KTaO3 (Pm-3m), at 6 GPa by PBEsol → lattice constant a 3.954 Å, density 7.203 g/cm³, mean distance to the nearest neighbour 2.141 Å, shortest distance from O to its first shell of neighbours 1.977 Å, longest distance from O to its first shell of neighbours 1.977 Å, change in volume -2.727 % [lab value: KTaO3 (cubic, Pm-3m) at ambient pressure: density 7.015 g/cm³ (single crystal); KTaO3 (perovskite, Pm-3m) at ambient pressure: a = 3.989 Å]